Computed values

At the HSE06 hybrid DFT level, manganese on the tin site in Sn$_{2}$O(SO$_{4}$) (space group P-42$_{1}$c, No. 114) (crystallographic site 8e, x/a = 0.01, y/b = 0.16, z/c = 0.13) shows a transition level above valence band (+3/+1) of 0.11 eV, a transition level below conduction band (+3/+1) of 4.49 eV, a transition level above valence band (+1/0) of 0.89 eV, a transition level below conduction band (+1/0) of 3.71 eV, a transition level above valence band (0/-3) of 3.80 eV and a transition level below conduction band (0/-3) of 0.79 eV.